{"formula": "Cr3RhS6", "sg": "No. 148", "xc": "r2SCAN meta-GGA", "formation energy relative to the convex hull [meV per atom]": 30, "cohesive energy [eV per atom]": 4.27, "ρ [g/cm³]": 4.38}
{"formula": "Ba2Au3In4Sb", "sg": "No. 115", "xc": "r2SCAN meta-GGA", "ε″ (interband, 0.5 eV)": 64, "ε″ (interband, 0.75 eV)": 64, "ε″ (interband, 1 eV)": 44, "ε″ (interband, 1.25 eV)": 31, "ε″ (interband, 1.5 eV)": 22, "ε″ (interband, 2 eV)": 18}